DFT results

- F_O in amorphous In-Ga-Zn-O (In:Ga:Zn = 4:1:1), O site, original bond lengths Ga–O 1.98 Å, Zn–O 2.05 Å, In–O 2.11 and 2.21 Å: HSE06 (relaxed in HSE06) (remark: a learned potential made the glass; not checked against measurements; one site in one model; may include the glass's own relaxation) (+/-) charge transition level below the CBM -0.75 eV
- tetragonal (P42/nmc) ZrO2 with Si on 6.25% of the cation sites, clamped to the polar phase's (111) plane at +3% biaxial strain, in its own lowest orientation, one quasi-random Zr30Si2O64 cell: r²SCAN+rVV10 (remark: the tetragonal cell is distorted, and is tetragonal only on average) effective number of nearest neighbors of Si 4.0, average length of bonds to Si 1.666 Å, effective number of nearest neighbors of Zr 6.3, average length of bonds to Zr 2.141 Å, effective number of nearest neighbors of O 2.9, average length of bonds to O 2.080 Å
- second saddle point along the reaction path for Sn–O bond rupture by HF in water-solvated Sn(OH)3-OSn(OH)3 (cluster model for SnO2), no further explicit waters, etchant at 1 mol/L, a path on which the metal first binds the new group; at this point: H transfer: ωB97M-V/SMD//B3LYP-D4 Wiberg bond index of the Sn–O bond to the leaving group 0.47, IAO charge on the central Sn atom 2.06 e, net atomic charge of the leaving O from IAO population analysis -0.93 e
- gas-phase dissociative electron attachment e⁻ + ZnHEt → ZnH + C2H5⁻: CCSD(T)//ωB97X-D3(BJ) (remark: not checked against measurements) thermodynamic energy threshold E_thr at 0 K 3.23 eV
- iridium cluster (3 atoms) on SiO2 (α-cristobalite, (101) surface, 4.9 Si-H per nm²), energetically lowest form found, including reactive binding to the surface: rev-vdW-DF2 (remark: the same calculation in r2SCAN+rVV10 missed its lab check; it reacts with the surface, and a lower structure may well be missing) energy per metal atom referenced to the bulk phase of the metal 2.48 eV, average binding energy per atom of the supported cluster, free-atom reference (positive = bound) 5.23 eV
- Al(EtCp)(CH3)2 adsorbed on Al/Ni-terminated NiAl(110): rev-vdW-DF2 zero-point energy change on adsorption (ΔZPE) -0.05 eV, net Bader charge of the adsorbate -0.64 e, adsorption-induced work function shift Δφ for a surface area of 1.64 nm² per adsorbate -0.53 eV, top harmonic vibrational frequency of the adsorbed species 3082 cm⁻¹
- Al substituting for Sc at the coincidence interface of Al3Sc(111) with Si-terminated 3C-SiC(111), 1.16 nm² per antisite atom, 4:13 surface unit cells, rotation angle 13.9°, misfit strains of 4.1% and 4.1% taken up by SiC: GGA-PBEsol (remark: the same calculation in r2SCAN missed its lab check; an idealized interface, with no sites tried inside the SiC; the conductor would break within itself first; includes a transfer of charge that parted faces wouldn't have) Rice–Wang strengthening energy per antisite atom on the SiC fracture surface (positive if strengthening, negative if embrittling) -0.35 eV
- gas-phase dissociative ionization e⁻ + TiCpH3 → TiCpH2 + H⁺ + 2 e⁻: CCSD(T)//ωB97X-D3(BJ) (remark: not checked against measurements; some of this molecule's thresholds have a large triples correction) thermodynamic energy threshold E_thr at 0 K 16.08 eV
- bare Ru(0001) surface, trihydrido(trimethylamine)aluminium adsorbed, A = 1.01 nm² per cell: r²SCAN+rVV10 shortest distance from the molecule's Al to the surface's Ru 2.42 Å, shortest distance from the molecule's H to the surface's Ru 1.69 Å, percentage elongation of the most stretched Al-H bond of the adsorbate 16 %, net QTAIM (Bader) charge of the adsorbed species 0.85 e
- lone copper (Cu) atom on free-standing pristine graphene, lattice stretched 4% in both in-plane directions: rev-vdW-DF2 on r²SCAN+rVV10 geometries (remark: not checked against measurements) permeation barrier across the sheet, referenced to the landing site 7.01 eV
- sinoite (Si2ON2), tantalum interstitial: r²SCAN with HSE06 band edges (remark: a lower state may be missing; spin-orbit coupling matters here, and is left out; less sure for a partly filled d or f shell; the host's gap may be too narrow) (0/-) charge transition level above the VBM 4.50 eV, (0/-) charge transition level below the CBM 2.11 eV, (-/2-) charge transition level above the VBM 5.57 eV, (-/2-) charge transition level below the CBM 1.04 eV
- Sn on Se's site in free-standing monolayer 2H-MoSe2: r²SCAN+rVV10+SOC (remark: such values missed their lab check) (+/0) charge transition level above the VBM -0.06 eV, (+/0) charge transition level below the CBM 1.52 eV, ε(+1/0) − E_vac -5.54 eV, (0/-) charge transition level above the VBM 1.00 eV, (0/-) charge transition level below the CBM 0.47 eV, ε(0/-1) − E_vac -4.48 eV
- a 5-layer stack of WSe2 in AbA BaB CbC BaB AbA stacking, sites lettered from the bottom, anions in capitals: HSE06-D3(BJ) on r²SCAN+rVV10 geometries (remark: not checked against measurements) ΔV (top vacuum − bottom vacuum) -0.1 mV, vertical 2D polarization (up is positive) -0.001 pC/m
- gas-phase insertion pathway from NbCl5 + SiH2 to Nb(SiH2Cl)Cl4: r²SCAN-D4//ωB97X-D3(BJ) (remark: the same calculation in ωB97M-V missed its lab check on transition metals' reaction enthalpies) enthalpy of reaction at 298 K -230.7 kJ mol⁻¹
- monoclinic HfO2 [P21/c], Al on Hf's site next to N on O's site, charge +2, at a 3-fold site of O, C1 symmetry: r²SCAN interatomic distance d_N–O from the defect N, averaged over 2 adjacent O atoms 1.447 Å, total magnetic moment (spin contribution) 0 μ_B
- interstitial C in a metal/insulator/metal stack of amorphous Al2O3 between Mo(110) electrodes, with 6.2 more O per nm², in the outermost electrode plane at interface 1, 8.9×10¹³ cm⁻²: LAK (remark: one site in one model) QTAIM atomic charge of C -1.58 e
- aqueous-phase hydrolysis of the Si-O linkage by water in the Si(OH)3-OSiH3 cluster representing SiO2, no further explicit waters, etchant at 1 mol/L, associative path: PBE0-D3(BJ)/SMD//B3LYP-D4 (remark: this method missed its lab check) free energy of the pre-reaction complex with respect to the isolated reactants at 25 °C 5.9 kJ mol⁻¹, relative Gibbs energy of TS1 (Si-O formation, 25 °C, separated reactants taken as zero) 104.7 kJ mol⁻¹, free energy of the adduct intermediate relative to the isolated reactants at 25 °C 100.0 kJ mol⁻¹, ΔG(separated reactants → TS2) for Si–O bond cleavage with transfer of hydrogen at 25 °C 139.4 kJ mol⁻¹, free energy of the product complex with respect to the isolated reactants at 25 °C 27.4 kJ mol⁻¹
- amorphous In-Ga-Zn oxide (In:Ga:Zn = 3:1:2), O atom (bonded to 1 In, 1 Ga and 2 Zn at 2.01 to 2.29 Å), defect-free, quenched sample 1: r²SCAN (remark: such values missed their lab check; a learned potential made the glass) ¹⁷O NMR quadrupolar coupling parameter C_Q 2.04 MHz, EFG asymmetry parameter η 0.28
- low-density a-InGaZnO4 (ρ = 5.53 g/cm³), O atom (bonded to 2 Ga and 1 Zn; 3.12 Å from the defect) at an O vacancy (charge 0; the missing O was bonded to 1 In and 2 Ga; nearest metals Ga at 1.6 Å, In at 1.7 Å, Ga at 2.5 Å, Zn at 3.0 Å and Ga at 3.5 Å): LAK on r²SCAN geometries (remark: such values missed their lab check; a learned potential made the glass) ¹⁷O NMR quadrupolar coupling parameter C_Q 4.63 MHz
- a-InGaO (In:Ga = 1:1), In atom (bonded to 5 O; 3.35 Å from the defect) at an O vacancy holding two H (charge +2; as one H on metal and a hydroxyl; the missing O was bonded to 1 In and 2 Ga; nearest metals In at 2.0 Å, Ga at 2.2 Å, Ga at 2.2 Å, Ga at 3.2 Å and In at 3.3 Å): r²SCAN (remark: such values missed their lab check, which had only other elements; a learned potential made the glass; the structure isn't a minimum in HSE06) ¹¹⁵In nuclear quadrupole coupling constant (C_Q) -232 MHz, EFG asymmetry parameter η 0.26
- the reaction cyclo[C(CH2CH3)(SiCl)CHCHCHCH]* → (EtCp)* + SiCl* on Ni-terminated δ-Ni2Si(100) (axes b < a < c): RPBE//rev-vdW-DF2 (remark: not checked against measurements) ΔE of reaction with adsorbates at infinite separation -0.50 eV
- hydroxylated α-Al2O3(0001), with 15.3 bridging OH per nm², surface O atom (bonded to H and 2 Al, and to Ga of the adsorbate; donating 2 H bonds to O; 0.1 Å above the adsorbate-free surface's top heavy atom) beside intact adsorbed GaEt3, coverage 0.73 per nm²: HSE06 ΔSCF on r²SCAN+rVV10 geometries (remark: its lab check passed, but had no case like this) O 1s binding energy (referenced to the vacuum level of the adsorbate-free surface, calibrated to one measured line) 535.90 eV, XPS chemical shift of O 1s from the substrate component 1.74 eV
- Hf0.5Zr0.5O2:Al (Pca2₁, 12.5% cation-site substitution, 3.12% of O sites vacant for charge balance), (001) film, 0% epitaxial strain, one Hf14Zr14Al4O62 SQS supercell: r²SCAN+rVV10 (remark: a more distorted form of the stress-free polar phase is lower) volume per cation site 32.86 Å³, average polar anion displacement relative to the fluorite structure 0.193 Å, average in-plane normal stress, (σ_1 + σ_2)/2, tension positive 0.2 GPa
- PtSe2 on ZrS2 (antiparallel heterobilayer, AbC AcB stacking), stacking notation starts at the bottom, capitals mark anions, common in-plane lattice imposed on the layers: HSE06-D3(BJ) on r²SCAN+rVV10 geometries (remark: not checked against measurements) ΔV (top vacuum − bottom vacuum) -16.4 mV
- Cd-doped, O-deficient tetragonal HfO2 (P42/nmc) with Cd on 3.12% of cation sites and compensating vacancies on 1.56% of O sites, stress-free, Hf31CdO63 SQS supercell, one configuration: r²SCAN+rVV10 density 10.431 g cm⁻³
- dissociation step *MoO(C6H6) → *MoO + *C6H6 on the (321) facet of Mo: harmonic transition-state theory on r²SCAN+rVV10//rev-vdW-DF2 (remark: the same calculation in rev-vdW-DF2 missed its lab check on barriers; no saddle was found on the path) log10 of the forward rate coefficient in s⁻¹ at 200 °C 8.7, log10 of the forward rate coefficient in s⁻¹ at 300 °C 9.7, log10 of the forward rate coefficient in s⁻¹ at 400 °C 10.3, log10 of the reverse rate coefficient in s⁻¹ per surface site at 300 °C, for unit coverages of the reacting species 11.4
- an isolated pair of neutral He and Ti atoms, lowest electronic state found, relative to the separate atoms: scalar-relativistic CCSD(T) (remark: not checked against measurements) interaction energy ΔE_int at 2 Å 0.692 eV, interaction energy ΔE_int at 2.2 Å 0.513 eV, interaction energy ΔE_int at 2.4 Å 0.373 eV
- cyclo[C(CHCH2)CHCHCHCH]* → cyclo[C(CHCH)CHCHCHCH]* + H* on Al/Co-terminated CoAl(110): RPBE//rev-vdW-DF2 (remark: not checked against measurements) ΔE of reaction with adsorbates at infinite separation -0.15 eV
- gas-phase dissociation FeCp⁻ → Fe⁻ + Cp: ωB97M-V//ωB97X-D3(BJ) (remark: not checked against measurements; unsure, as CCSD(T) disagrees) energy of dissociation at 0 K 3.10 eV
- interstitially incorporated K in amorphous Zn2SiO4, net charge +1, mean of the cells: HSE06 on r²SCAN geometries (remark: not checked against measurements; a learned potential made the glass; a lower path may be missing) E_m (10 Å, from lowest-energy site) 2.62 eV
- dissociation of gaseous RuOI2⁺ into RuI2 and O⁺: ωB97M-V//ωB97X-D3(BJ) (remark: not checked against measurements) energy of dissociation at 0 K 8.91 eV
- oxygen ingress at the stepped (211) face of iridium, O_ads → O_sub for the weakest-bound of 7 adatoms per cell (9.6 atoms nm⁻²), minimum-energy sites, subsurface site taken within the first 2.15 Å, coadsorbates staying on the surface: RPBE on rescaled rev-vdW-DF2 geometries (remark: not checked against measurements; the saddle leads to a state with another adatom moved) overall activation energy (no ZPE) 1.92 eV